SevenNet-0 (machine-learned potential) run on sodium nitrite (NaNO2) (Imm2), (100) surface plane, 3.5 Å slab finished: E_surf = 0.2 J/m^2
PBEsol run on manganese bismuthide (MnBi) (P63/mmc), (11-20) surface plane, 6.3 Å slab finished: magnetic moment = 1.8 μB/atom